DFT results

amorphous InGaZnO₄ with 6.9 OH groups/nm², Si atom (in Cl2Si; bonded to 2 Cl, and to 2 O of the surface) of the adsorbed product of the step O-H* + O-SiCl3* → (O)2SiCl2* + HCl (earlier: SiCl4 binds at O-H and loses Cl as HCl), coverage 0.86 per nm²
functional: HSE06 ΔSCF on r2SCAN+rVV10 geometries
remark: not checked against measurements; one small patch, and a learned potential made the glass; the surface is metastable, as it has a lower form; the product may have lower forms
core-level Si 2p3/2 binding-energy shift (relative to Si bonded to 4 Cl in gaseous SiCl4): -2.73 eV

clean m-HfO₂(001), Si atom (bonded to 4 H, and to O and Hf of the surface) of intact adsorbed SiH4, coverage 0.95 per nm²
functional: r2SCAN ΔSCF on r2SCAN+rVV10 geometries
remark: not checked against measurements; the surface is metastable, as it has a lower form; at best metastable, as a reacted form is lower; a bond of the surface opens
core-level Si 2p3/2 binding-energy shift (relative to Si bonded to 4 H in gaseous SiH4): 0.18 eV
initial-state part of the Si 2p3/2 shift (relative to Si bonded to 4 H in gaseous SiH4): 2.05 eV
final-state (screening) part of the Si 2p3/2 shift (relative to Si bonded to 4 H in gaseous SiH4): -1.87 eV

(110) surface of tungsten with a 2×1 superstructure of oxygen in threefold hollows at half-monolayer coverage, Si atom (in C3H9Si; bonded to 3 C, and to O of the surface) of reacted SiMe3Cl (split into C3H9Si (on O) and Cl (on W)), coverage 0.88 per nm²
functional: PBEsol ΔSCF on r2SCAN+rVV10 geometries
remark: not checked against measurements; other products may be lower
core-level Si 2p3/2 binding-energy shift (relative to Si bonded to 3 C and Cl in gaseous SiMe3Cl, after adding the adsorbate-free surface's work function): -0.79 eV

clean 4H-SiC(112̄0) surface, Si atom (in SiH3; bonded to 3 H, and to C of the surface) of reacted SiH4 (split into SiH3 (on C) and H (on Si)), coverage 0.93 per nm²
functional: r2SCAN ΔSCF on r2SCAN+rVV10 geometries
remark: not checked against measurements; other products may be lower
core-level Si 2p3/2 binding-energy shift (relative to Si bonded to 4 H in gaseous SiH4): -0.60 eV
initial-state part of the Si 2p3/2 shift (relative to Si bonded to 4 H in gaseous SiH4): 1.96 eV
final-state (screening) part of the Si 2p3/2 shift (relative to Si bonded to 4 H in gaseous SiH4): -2.56 eV

Si₀.₅Ge₀.₅(100) with Si–OH and Ge–H on every dimer, alternating sides along the dimer row, Si atom (in Cl5Si2; bonded to 3 Cl and Si) of the adsorbed product of the step O-H* + Si2Cl6 → O-Si(SiCl3)Cl2* + HCl (SiCl3 = trichlorosilyl), coverage 0.82 per nm²
functional: r2SCAN ΔSCF on r2SCAN+rVV10 geometries
remark: not checked against measurements; one random arrangement of the alloy; the product may have lower forms
core-level Si 2p3/2 binding-energy shift (relative to Si bonded to 3 Cl and Si in gaseous Si2Cl6): -1.43 eV
initial-state part of the Si 2p3/2 shift (relative to Si bonded to 3 Cl and Si in gaseous Si2Cl6): -0.38 eV
final-state (screening) part of the Si 2p3/2 shift (relative to Si bonded to 3 Cl and Si in gaseous Si2Cl6): -1.05 eV

hydroxyl-terminated α-Al₂O₃(0001) at a bridging OH coverage of 15.3 nm⁻², Si atom (in a molecule with no bond to the surface; bonded to N and 3 C) of intact adsorbed SiMe3(NEt2), coverage 0.73 per nm²
functional: r2SCAN ΔSCF on r2SCAN+rVV10 geometries
remark: not checked against measurements
core-level Si 2p3/2 binding-energy shift (relative to Si bonded to N and 3 C in gaseous SiMe3(NEt2)): -0.61 eV
initial-state part of the Si 2p3/2 shift (relative to Si bonded to N and 3 C in gaseous SiMe3(NEt2)): 0.16 eV
final-state (screening) part of the Si 2p3/2 shift (relative to Si bonded to N and 3 C in gaseous SiMe3(NEt2)): -0.77 eV

beta-Si₃N₄ (0001) (clean surface), Si atom (bonded to 4 O, and to N of the surface) of intact adsorbed Si(OEt)4, coverage 0.67 per nm²
functional: HSE06 ΔSCF on r2SCAN+rVV10 geometries
remark: not checked against measurements; the surface is metastable, as it has a lower form; partly dissociated, with a bond stretched by over 18%
core-level Si 2p3/2 binding-energy shift (relative to Si bonded to 4 O in gaseous Si(OEt)4): 1.11 eV

(101) surface of α-cristobalite SiO₂ with a single-silanol density of 4.9 nm⁻², Si atom (in C6H18Cl2GeSbSi2; bonded to 3 C and Sb; one of 2 alike) of the adsorbed product of the step O-GeCl3* + Sb(SiMe3)3 → O-GeCl2(Sb(SiMe3)2)* + SiMe3Cl (earlier: GeCl4 binds at O-H and loses Cl as HCl), coverage 0.61 per nm²
functional: HSE06 ΔSCF on r2SCAN+rVV10 geometries
remark: not checked against measurements; the product may have lower forms; less sure, as electrons probably drifted into a level that the hole pulls down
core-level Si 2p3/2 binding-energy shift (relative to Si bonded to 3 C and Sb in gaseous Sb(SiMe3)3): 0.32 eV

bare Pt(111), Si atom (in SiH2; bonded to 2 H, and to 2 Pt of the surface) of the adsorbed product of the step SiH2Cl* → SiH2* + Cl* (earlier: SiH2Cl2 dissociates at its bond to Cl), coverage 0.94 per nm²
functional: PBEsol ΔSCF on r2SCAN+rVV10 geometries
remark: not checked against measurements; the program warned about the relaxation's electronic state; the product may have lower forms
core-level Si 2p3/2 binding-energy shift (relative to Si bonded to 2 H and 2 Cl in gaseous SiH2Cl2, after adding the adsorbate-free surface's work function): -3.49 eV

hydroxylated monoclinic ZrO₂(1̄11) surface (4.5 bridging OH/nm²), Si atom (bonded to 3 H and Si) of intact adsorbed Si2H6, coverage 0.75 per nm²
functional: PBEsol ΔSCF on r2SCAN+rVV10 geometries
remark: not checked against measurements; a bond of the surface opens
core-level Si 2p3/2 binding-energy shift (relative to Si bonded to 3 H and Si in gaseous Si2H6): -2.35 eV

bare TiN(100), Si atom (in Cl3Si; bonded to 3 Cl, and to Ti of the surface; one of 2 alike) of the adsorbed product of the step Si2Cl6 → SiCl3* + SiCl3* (SiCl3 = trichlorosilyl), coverage 0.86 per nm²
functional: r2SCAN ΔSCF on r2SCAN+rVV10 geometries
remark: not checked against measurements; the product may have lower forms
core-level Si 2p3/2 binding-energy shift (relative to Si bonded to 3 Cl and Si in gaseous Si2Cl6, after adding the adsorbate-free surface's work function): -4.51 eV
initial-state part of the Si 2p3/2 shift (relative to Si bonded to 3 Cl and Si in gaseous Si2Cl6, after adding the adsorbate-free surface's work function): -2.39 eV
final-state (screening) part of the Si 2p3/2 shift (relative to Si bonded to 3 Cl and Si in gaseous Si2Cl6, after adding the adsorbate-free surface's work function): -2.12 eV